{"compound": "CsLi2Br2Cl", "space_group": "Cmcm, no. 63", "method": "r2SCAN+rVV10", "electrons per atom (filled shells, Cs 5p)": 6.0, "band centre from the valence band top (filled shells, Cs 5p) [eV]": -6.28, "electrons per atom (filled shells, Br 4p)": 5.8, "band centre from the valence band top (filled shells, Br 4p) [eV]": -0.65, "electrons per atom (filled shells, Cl 3p)": 5.8, "band centre from the valence band top (filled shells, Cl 3p) [eV]": -1.99}
{"compound": "DyCrO4", "space_group": "I4122", "method": "r2SCAN+U", "electrons per atom (filled shells, Dy 5d)": 1.1, "band centre from the valence band top (filled shells, Dy 5d) [eV]": -4.68, "electrons per atom (filled shells, Cr 3d)": 3.9, "band centre from the valence band top (filled shells, Cr 3d) [eV]": -4.98, "electrons per atom (filled shells, O 2p)": 4.8, "band centre from the valence band top (filled shells, O 2p) [eV]": -4.08}
{"compound": "BaAg2SnTe3S", "space_group": "P1", "method": "r2SCAN+rVV10", "electrons per atom (filled shells, Sn 5p)": 2.2, "electrons per atom (filled shells, Te 5s)": 1.8, "band centre from the valence band top (filled shells, Te 5s) [eV]": -11.36, "electrons per atom (filled shells, Te 5p)": 4.7, "band centre from the valence band top (filled shells, Te 5p) [eV]": -2.74, "electrons per atom (filled shells, S 3p)": 4.9}
{"compound": "Ga-Al compound Ga2Al", "space_group": "Cmmm, no. 65", "method": "r2SCAN", "electrons per atom (filled shells, Ga 4s)": 1.2, "band centre from the Fermi level (filled shells, Ga 4s) [eV]": -5.45, "electrons per atom (filled shells, Ga 4p)": 1.9, "band centre from the Fermi level (filled shells, Ga 4p) [eV]": -4.55, "electrons per atom (filled shells, Al 3p)": 1.8, "band centre from the Fermi level (filled shells, Al 3p) [eV]": -4.91}
{"compound": "radium cerium oxide (RaCeO3)", "space_group": "Imma, no. 74", "method": "r2SCAN", "electrons per atom (filled shells, Ce 5d)": 1.6, "band centre from the valence band top (filled shells, Ce 5d) [eV]": -2.24, "electrons per atom (filled shells, Ce 4f)": 0.9, "band centre from the valence band top (filled shells, Ce 4f) [eV]": -0.96, "electrons per atom (filled shells, O 2p)": 4.9, "band centre from the valence band top (filled shells, O 2p) [eV]": -1.38}
{"compound": "nickel iridium silicide (Ni6Ir2Si)", "space_group": "C2/m, no. 12", "method": "r2SCAN", "electrons per atom (filled shells, Ni 3d)": 8.8, "band centre from the Fermi level (filled shells, Ni 3d) [eV]": -2.17, "electrons per atom (filled shells, Ir 5d)": 8.1, "band centre from the Fermi level (filled shells, Ir 5d) [eV]": -3.61, "electrons per atom (filled shells, Si 3p)": 2.9, "band centre from the Fermi level (filled shells, Si 3p) [eV]": -5.43}
{"compound": "Pt2GeSi2", "space_group": "P21/m, no. 11", "method": "r2SCAN", "electrons per atom (filled shells, Si 3p)": 2.6, "band centre from the Fermi level (filled shells, Si 3p) [eV]": -4.01}
{"compound": "Nb6PtAg", "space_group": "Pm-3", "method": "r2SCAN", "electrons per atom (filled shells, Nb 4d)": 4.3, "band centre from the Fermi level (filled shells, Nb 4d) [eV]": -2.13, "electrons per atom (filled shells, Pt 5d)": 8.7, "band centre from the Fermi level (filled shells, Pt 5d) [eV]": -4.42, "electrons per atom (filled shells, Ag 4d)": 9.6, "band centre from the Fermi level (filled shells, Ag 4d) [eV]": -5.69}
{"compound": "AlRhO4", "space_group": "I41md", "method": "r2SCAN", "electrons per atom (filled shells, Al 3p)": 0.6, "band centre from the Fermi level (filled shells, Al 3p) [eV]": -4.72, "electrons per atom (filled shells, Rh 4d)": 6.8, "band centre from the Fermi level (filled shells, Rh 4d) [eV]": -3.86, "electrons per atom (filled shells, O 2p)": 4.9, "band centre from the Fermi level (filled shells, O 2p) [eV]": -3.58}
{"compound": "Cs2RbHg2Br7", "space_group": "I4/mmm", "method": "r2SCAN+rVV10", "electrons per atom (filled shells, Cs 5p)": 6.0, "band centre from the valence band top (filled shells, Cs 5p) [eV]": -7.34, "electrons per atom (filled shells, Rb 4p)": 6.0, "band centre from the valence band top (filled shells, Rb 4p) [eV]": -9.82, "electrons per atom (filled shells, Hg 5d)": 10, "band centre from the valence band top (filled shells, Hg 5d) [eV]": -6.04}
{"compound": "potassium cobalt fluoride (K2CoF5)", "space_group": "Pmmm, no. 47", "method": "r2SCAN+U", "electrons per atom (filled shells, K 3p)": 6.0, "band centre from the valence band top (filled shells, K 3p) [eV]": -10.47, "electrons per atom (filled shells, Co 3d)": 6.6, "band centre from the valence band top (filled shells, Co 3d) [eV]": -4.40, "electrons per atom (filled shells, F 2p)": 5.7, "band centre from the valence band top (filled shells, F 2p) [eV]": -2.15}
{"compound": "GdCrON", "space_group": "Pca21, no. 29", "method": "r2SCAN", "electrons per atom (filled shells, Gd 5d)": 1.4, "band centre from the valence band top (filled shells, Gd 5d) [eV]": -3.96, "electrons per atom (filled shells, Gd 4f)": 7.1, "band centre from the valence band top (filled shells, Gd 4f) [eV]": -4.69, "electrons per atom (filled shells, Cr 3d)": 4.5, "band centre from the valence band top (filled shells, Cr 3d) [eV]": -2.02}
{"compound": "Y-Ni-Sn compound YNi2Sn3", "space_group": "I4/mmm, no. 139", "method": "r2SCAN", "electrons per atom (filled shells, Sn 5p)": 2.9, "band centre from the Fermi level (filled shells, Sn 5p) [eV]": -3.24}
{"compound": "Ti4Co2Pt3", "space_group": "P-3m1", "method": "r2SCAN", "electrons per atom (filled shells, Ti 3d)": 2.9, "band centre from the Fermi level (filled shells, Ti 3d) [eV]": -2.49, "electrons per atom (filled shells, Co 3d)": 7.7, "band centre from the Fermi level (filled shells, Co 3d) [eV]": -2.50, "electrons per atom (filled shells, Pt 5d)": 8.8, "band centre from the Fermi level (filled shells, Pt 5d) [eV]": -4.41}
{"compound": "Ca-Y-Ga compound CaY2Ga2", "space_group": "P4/mbm, no. 127", "method": "r2SCAN", "electrons per atom (filled shells, Y 4d)": 2.0, "band centre from the Fermi level (filled shells, Y 4d) [eV]": -1.41, "electrons per atom (filled shells, Ga 4s)": 1.2, "band centre from the Fermi level (filled shells, Ga 4s) [eV]": -6.01, "electrons per atom (filled shells, Ga 4p)": 2.7, "band centre from the Fermi level (filled shells, Ga 4p) [eV]": -1.46}
{"compound": "cesium plutonium fluoride (CsPu3F9)", "space_group": "P-6m2, no. 187", "method": "r2SCAN+U", "electrons per atom (filled shells, F 2p)": 5.5, "band centre from the valence band top (filled shells, F 2p) [eV]": -6.35}